First-principles data

Within r2SCAN+rVV10 and r2SCAN, Ag<sub>2</sub>N<sub>4</sub>H<sub>12</sub>SO<sub>4</sub> (space group P-42<sub>1</sub>c, No. 114) is found to have a C<sub>11</sub> of 40.7 GPa, a C<sub>12</sub> of 22.4 GPa, a C<sub>13</sub> of 26.3 GPa, a C<sub>33</sub> of 58.7 GPa, a C<sub>44</sub> of 10.2 GPa and a C<sub>66</sub> of 13.1 GPa. When Ag2N4H12SO4 (P-421c) is measured, the C11 is 34.09 GPa (single crystal, 293 K), the C12 is 18.96 GPa (single crystal, 293 K), the C13 is 18.3 GPa (single crystal, 293 K), the C33 is 42.57 GPa (single crystal, 293 K), the C44 is 7.9 GPa (single crystal, 293 K) and the C66 is 11.6 GPa (single crystal, 293 K).

VAlY<sub>3</sub>S<sub>7</sub> (space group P6<sub>3</sub>, No. 173) was studied in r2SCAN and HSE06, where its C<sub>11</sub> equals 115 GPa, its C<sub>12</sub> equals 33.1 GPa, its C<sub>13</sub> equals 45.5 GPa, its C<sub>33</sub> equals 114 GPa and its C<sub>44</sub> equals 44.6 GPa.

Fe<sub>4</sub>MnZnO<sub>8</sub> (space group F-43m, No. 216) was studied in r2SCAN+U and HSE06, where its C<sub>11</sub> equals 243 GPa, its C<sub>12</sub> equals 147 GPa and its C<sub>44</sub> equals 88.8 GPa.

Within DFT (r2SCAN), GePN<sub>3</sub> (space group P2<sub>1</sub>, No. 4) is found to have a C<sub>46</sub> of -5.9 GPa.

Within DFT (r2SCAN), CsH<sub>2</sub>PO<sub>4</sub> (space group P2<sub>1</sub>, No. 4) is found to have a C<sub>44</sub> of 9.6 GPa, a C<sub>55</sub> of 5.0 GPa, a C<sub>66</sub> of 9.2 GPa, a C<sub>15</sub> of 3.9 GPa, a C<sub>25</sub> of 0.1 GPa and a C<sub>35</sub> of 3.7 GPa.

Within DFT (r2SCAN), MgCdGe2P4 (space group I-4) is found to have a C<sub>16</sub> of -0.9 GPa.

Within r2SCAN+rVV10 and r2SCAN, AlBS<sub>3</sub> (space group Cmc2<sub>1</sub>, No. 36) is found to have a C<sub>11</sub> of 202 GPa, a C<sub>12</sub> of 15.0 GPa, a C<sub>13</sub> of 28.1 GPa, a C<sub>22</sub> of 45.0 GPa, a C<sub>23</sub> of 8.7 GPa and a C<sub>33</sub> of 226 GPa.

Within DFT (r2SCAN), IrTaGe (space group F-43m, No. 216) is found to have a C<sub>11</sub> of 300 GPa, a C<sub>12</sub> of 175 GPa and a C<sub>44</sub> of 106 GPa.

B3AsO6 (space group C2) was studied in DFT (r2SCAN), where its C<sub>44</sub> equals 22.4 GPa, its C<sub>55</sub> equals 72.3 GPa, its C<sub>66</sub> equals 89.7 GPa, its C<sub>15</sub> equals -37.6 GPa, its C<sub>25</sub> equals 10.3 GPa and its C<sub>35</sub> equals -39.0 GPa.

ZnS (space group P3m1, No. 156) was studied in DFT (r2SCAN), where its C<sub>11</sub> equals 129 GPa, its C<sub>12</sub> equals 59.9 GPa, its C<sub>13</sub> equals 45.3 GPa, its C<sub>33</sub> equals 148 GPa, its C<sub>44</sub> equals 30.3 GPa and its C<sub>14</sub> equals 0.0 GPa.

ordered CuAlTe<sub>1.5</sub>S<sub>0.5</sub> (space group C2, No. 5) was studied in r2SCAN+rVV10 and r2SCAN, where its C<sub>44</sub> equals 38.3 GPa, its C<sub>55</sub> equals 26.6 GPa, its C<sub>66</sub> equals 41.2 GPa, its C<sub>15</sub> equals -11.1 GPa, its C<sub>25</sub> equals 1.4 GPa and its C<sub>35</sub> equals 9.6 GPa.

Within DFT (r2SCAN), CdBeSe2 (space group Pna21) is found to have a C<sub>44</sub> of 26.8 GPa, a C<sub>55</sub> of 23.4 GPa and a C<sub>66</sub> of 30.3 GPa.

Within r2SCAN+rVV10 and r2SCAN, AgMg2InSe4 (space group Cm) is found to have a C<sub>11</sub> of 66.6 GPa, a C<sub>12</sub> of 35.9 GPa, a C<sub>13</sub> of 36.4 GPa, a C<sub>22</sub> of 71.2 GPa, a C<sub>23</sub> of 39.9 GPa and a C<sub>33</sub> of 65.2 GPa.